At the DFT-LDA level, a neutral vacancy on the Se sublattice (next to 3 V) in VTaSe4 (P-6m2) (-0.8% biaxial strain in the (0001) plane, 24-atom supercell) shows a D(E) averaged from about 0.4 eV below to about 0.4 eV above E_F of 0.612 states/eV per atom.
According to DFT (PBEsol), NiAs-type vanadium phosphide has a D(E) averaged from about 0.4 eV below to about 0.4 eV above E_F of 0.619 states/eV per atom.
At the DFT (PBE) level, Cu substituting for Ir in Ir2AlSi2 (P-3m1) (25% Cu) shows a D(E) averaged from about 0.4 eV below to about 0.4 eV above E_F of 0.291 states/eV per atom.
According to DFT (PBEsol), a neutral vacancy on the O sublattice (5-fold site) in post-perovskite calcium iridate (supercell size: 30 atoms) has a D(E) averaged from about 0.4 eV below to about 0.4 eV above E_F of 0.503 states/eV per atom.
According to DFT (PBEsol), a neutral vacancy on the Cr sublattice in spinel iron chromite (supercell size: 28 atoms) has a D(E) averaged from about 0.4 eV below to about 0.4 eV above E_F of 0.291 states/eV per atom, a spin polarization around the Fermi energy of 99.78 %, a total spin magnetic moment of the cell of 2 μ_B and a maximum local spin moment of 3.205 μ_B.
At the DFT (PBE) level, a neutral vacancy on the Cu sublattice in NiCu2Zn (P4/mmm) (supercell size: 32 atoms) shows a D(E) averaged from about 0.4 eV below to about 0.4 eV above E_F of 0.339 states/eV per atom.
According to WC, O incorporated on the N sublattice (site 2 of 4) in TiMoN2 (P3m1) (doped with 6.25% oxygen) (remark: doubtful: the average over energy may be far from the value at the Fermi level itself, and can even change the other way) has a D(E) averaged from about 0.4 eV below to about 0.4 eV above E_F of 0.505 states/eV per atom.
At the DFT (PBEsol) level, Al3InPAs2Sb (Amm2) shows a D(E) averaged from about 0.4 eV below to about 0.4 eV above E_F of 0.371 states/eV per atom and an excess enthalpy over a mechanical mixture of Cmmm In4PAs2Sb and Cmmm Al4PAs2Sb of 16.47 meV/atom.
According to DFT (PBE), Fe7Co4Ni3 (P4/mmm) has a D(E) averaged from about 0.4 eV below to about 0.4 eV above E_F of 1.046 states/eV per atom, a spin polarization around the Fermi energy of -69.65 % and a maximum local spin moment of 2.707 μ_B.
At the r2SCAN meta-GGA level, MgSnCdZnO4 (Pmmm) shows a D(E) averaged from about 0.4 eV below to about 0.4 eV above E_F of 0.108 states/eV per atom.
At the r2SCAN meta-GGA level, a neutral vacancy on the Ge sublattice in Si4GeC3 (P-43m) (supercell size: 64 atoms) (remark: doubtful: the average over energy may be far from the value at the Fermi level itself, and can even change the other way) shows a D(E) averaged from about 0.4 eV below to about 0.4 eV above E_F of 0.043 states/eV per atom.
According to DFT (PBEsol), neutral Mo on the Al site in MoAlB MAB phase (Cmcm) (supercell size: 30 atoms) has a D(E) averaged from about 0.4 eV below to about 0.4 eV above E_F of 0.368 states/eV per atom.